Calculated properties

1. In3 Pd2 [P-3m1, No. 164]: r2SCAN mean atomic volume 20.1 Å3/atom
2. C2 La2 Zn1 [I4/mmm, No. 139]: r2SCAN mean atomic volume 19.8 Å3/atom